Calculated properties

NiCoSi$_{2}$ [Pmc2$_{1}$, no. 26], (010) facet, 5.7 Å film by PBEsol → surface energy 3.34 J/m²
SnPb$_{2}$Se$_{3}$ [Immm, no. 71], (100) facet, 8.5 Å film by PBE (remark: doubtful: it includes the strain energy of another functional's geometry) → surface energy 0.22 J/m²
α-BeO, (11-20) facet, 10.8 Å film by PW91 (remark: doubtful: it includes the strain energy of another functional's geometry) → surface energy 1.41 J/m²
Fe$_{2}$ThCSi [Cmcm, no. 63], (100) facet, 7.7 Å film by PBEsol → surface energy 2.53 J/m²
TiSe [Pnma, no. 62], (100) facet, 12.8 Å film by LDA (remark: doubtful: it includes the strain energy of another functional's geometry) → surface energy 2.00 J/m²
Al$_{3}$Cu$_{2}$ [P-3m1, no. 164], (0001) facet, 10.0 Å film by PW91 (remark: doubtful: it includes the strain energy of another functional's geometry) → surface energy 1.15 J/m²
MoTiC [P3m1, no. 156], (11-20) facet, 6.0 Å film by PET-OMAD-S (machine-learned potential) → surface energy 3.33 J/m²
CuPt-ordered Ga2AsSb [R3m], (11-20) surface, 6.2 Å film by PBE (remark: doubtful: it includes the strain energy of another functional's geometry) → surface energy 0.50 J/m²
ordered Mg$_{0.25}$Zn$_{0.75}$S$_{0.5}$Se$_{0.5}$ [P3m1, no. 156], (11-20) facet, 4.0 Å film by MACE-MPA-0 (machine-learned potential) → surface energy 0.25 J/m²
ordered Ga$_{0.5}$Al$_{0.5}$Sb [P3m1, no. 156], (11-20) facet, 4.4 Å film by PBE → surface energy 0.39 J/m²
β-SnTe, (001) facet, 15.7 Å film by WC (remark: doubtful: it includes the strain energy of another functional's geometry) → surface energy 0.27 J/m²
ordered PbS$_{0.5}$Se$_{0.5}$ [P4/mmm, no. 123], (110) facet, 12.0 Å film by MS2 (remark: doubtful: it includes the strain energy of another functional's geometry) → surface energy 0.22 J/m²